Within DD-r2SCAN, Ti(Hf)-N(i) in baddeleyite-type HfO2 (net spin 1 μB at charge -2 and 0 μB at charge -3, in a metastable form at charge -2) (remark: one charge is never the lowest (negative U); the same atoms are lower as another defect) is found to have a trap level E_t − E_v (-2/-3) of 3.37 eV and a trap depth E_c − E_t (-2/-3) of 3.21 eV.
Pd(i) in ordered Sc0.125Al0.875N (Cm) (an ordered alloy) was studied in G0W0@r2SCAN + r2SCAN relaxation energies (remark: a lower state may be missing; not converged with the cell's size; less sure for a partly filled d or f shell; a charge may not be stable; the host's gap may be too narrow; not checked against measurements), where its trap level E_t − E_v (0/-1) equals 5.62 eV and its trap level E_t − E_v (-1/-2) equals 5.56 eV.
an extra Ni atom in amorphous TiSi2O6 (mean over cells' lowest sites) was studied in PBEsol on r2SCAN geometries (remark: not checked against measurements; a learned potential made the glass; charge or spin leaves the guest in some cells; an electronic state is unsure; inside a band), where its trap level E_t − E_v (+3/+2) equals -0.49 eV.
Within DD-r2SCAN, Pt(Al) in sapphire (Al2O3) (net spin 1 μB at charge -2 and 0 μB at charge -3) (remark: one charge is never the lowest (negative U)) is found to have a trap level E_t − E_v (-2/-3) of 7.35 eV and a trap depth E_c − E_t (-2/-3) of 2.80 eV.